Calculated properties

Compound; Space group; System; Functional; Remark; Result
La2YAlO6; #148; -; PBE; -; ΔHf -3.34 eV per atom
TaTiS3Te; #156; P = 0.5 GPa; PBE+D3(BJ); -; cell volume per atom 20.2 Å^3/atom
AlSe; -; sheet, +1.5% uniaxial strain along a shortest lattice vector; HSE06@PBE; -; E_vac − E_CBM 3.25 eV
Cs2BaSnBr5Cl; #38; -; MACE-MPA-0 (machine-learned potential); -; ΔHf -1.79 eV per atom
Pd2LiAg3H4; #38; -; PET-OMat-S (machine-learned potential); without LO-TO splitting; highest-frequency Γ mode without LO–TO splitting 1533 cm⁻¹
Ti3P2Te3; #189; -; PBE; -; ΔHf -0.33 eV per atom
Sc3TaO7; #20; -; MACE-MPA-0+D3(BJ) (machine-learned potential); -; wavenumber of the lowest-lying optical phonon at the Brillouin zone centre (negative if imaginary) -60.78 cm⁻¹
ordered Ge0.25Si0.75O2; #5; -; rigid-ion Morse (force field); -; cell volume per atom 14.5 Å^3/atom
Na2CuBr3; #164; -; PBEsol; -; "theoretical density 4.197 g/cm^3; average nearest-neighbor distance ⟨dNN⟩ 2.806 angstrom; a 4.013 angstrom; lattice parameter c 9.909 angstrom; mean bond length between the Na site and its 6 nearest neighbours 2.928 angstrom"
ordered Ge0.25Si0.75; #160; -; PBEsol; -; "a 3.888 angstrom; lattice parameter c 19.04 angstrom; theoretical density 3.136 g/cm^3; average nearest-neighbor distance ⟨dNN⟩ 2.366 angstrom; min. Si–1NN distance 2.352 angstrom; longest Si–neighbour distance in the first coordination sphere 2.409 angstrom"
ZrNbSiGe; Pmm2; -; LDA; -; longest Ge–neighbour distance in the first coordination sphere 3.326 angstrom
orthorhombic magnesium silicon nitride; -; -1% isotropic strain within the (010) plane; PBEsol; -; "directional harmonic mean hole mass ⟨1/mh*⟩⁻¹ 1.389 mₑ; strain energy Es 1.787 meV/atom; ⟨σ∥⟩ (tension positive) -2.662 GPa"
zirconium oxysulfide; #216; -; MACE-MPA-0 (machine-learned potential); without LO-TO splitting; highest-frequency Γ mode without LO–TO splitting 368 cm⁻¹
Ge2SSe3; C2; +2.4% biaxial strain in the (001) plane; r2SCAN; -; calculated band gap 2.14 eV
ScNbAs2; #187; -; PBEsol; -; "a 3.651 angstrom; lattice parameter c 12.85 angstrom; theoretical density 6.442 g/cm^3; average nearest-neighbor distance ⟨dNN⟩ 2.626 angstrom; min. Sc–1NN distance 2.637 angstrom; longest Sc–neighbour distance in the first coordination sphere 2.703 angstrom"
tantalum(IV) sulfide; -; isolated sheet; LDA; -; N(E) within ~0.2 eV of EF 0.491 states/eV per atom
Ca2SnGeF8; #99; lattice parameters set to Sr2SnGeF8 values; rVV10; -; electron effective mass m* 0.79 mₑ
Cr3MnSi4; #146; -; PBE; doubtful; cell volume per atom 12.0 Å^3/atom
SnPt2S2Te3Se; -; isolated sheet; PBE0@PBE; -; calculated band gap 2.34 eV
Sr2TiZrO6; I4/m; -; rigid-ion Morse (force field); -; cell volume per atom 13.1 Å^3/atom
Li3Ga; #225; lattice parameters set to Li3Ag values; PBE+D3; -; wavenumber of the lowest-lying optical phonon at the Brillouin zone centre (negative if imaginary) 203.8 cm⁻¹
Ti2TaNbRu4; P4/mmm; +0.8% biaxial strain in the (001) plane; PBE; doubtful; strain energy Es 1.834 meV/atom
VFeP; #216; -; PBE0; -; calculated smallest direct gap 2.985 eV
InGa3NSb3; #160; -; PET-OMAD-S (machine-learned potential); -; wavenumber of the lowest-lying optical phonon at the Brillouin zone centre (negative if imaginary) 47.26 cm⁻¹